First-principles data

## Ba6Bi3O (space group Cmc21), (110) facet, terminated by Ba over Bi and Ba
r²SCAN+rVV10 results
outward relaxation of surface Ba atoms relative to the slab center: -0.21 Å

## InGeTe2 (space group R-3m), (10-11) surface, ending in half a plane of Ge over Te
r²SCAN+rVV10 results
outward relaxation of surface Ge atoms relative to the slab center: -0.19 Å